DFT results

formula	system	theory	remark	result
MoCl5 adsorbed on hydroxylated monoclinic ZrO2(-111), with 4.5 bridging OH per nm²	coverage 0.75 per nm², intact	r²SCAN+rVV10	a bond of the surface opens	length of the shortest adsorbate-to-surface Cl-Zr bond 2.78 angstrom; length of the shortest adsorbate-to-surface Mo-O bond 1.75 angstrom; shortest donor-H-to-acceptor distance in O-H···Cl hydrogen bonds from the surface 2.13 angstrom; largest Δr(Mo–Cl) upon adsorption 0.265 angstrom
HCl adsorbed on the clean ZrN(100) surface	coverage 0.73 per nm², reacted: split into Cl (on Zr) and H (on Zr), 1 Cl-H bond opened	r²SCAN+rVV10	the program warned about an electronic state	length of the shortest adsorbate-to-surface Cl-Zr bond 2.47 angstrom; length of the shortest adsorbate-to-surface H-Zr bond 1.93 angstrom